First-principles data

DD-RSH-CAM run on alpha-CaF2, phosphorus dopant on a fluorine site (PF) finished: r_min(P–F), charge state q = +1 = 1.70 Å, off-centre displacement of the P atom at charge +1 = 0.52 Å, r_min(P–F), charge state q = 0 = 1.84 Å, off-centre displacement of the P atom at charge 0 = 0.44 Å, r_min(P–Ca), charge state q = -1 = 2.57 Å, off-centre displacement of the P atom at charge -1 = 0.01 Å
HSE06 run on rutile MgF2 [P42/mnm], P on Mg's site finished: r_min(P–F), charge state q = -1 = 2.05 Å, off-centre displacement of the P atom at charge -1 = 0.03 Å, r_min(P–F), charge state q = -2 = 1.67 Å, off-centre displacement of the P atom at charge -2 = 1.24 Å, r_min(P–F), charge state q = -3 = 1.79 Å, off-centre displacement of the P atom at charge -3 = 1.34 Å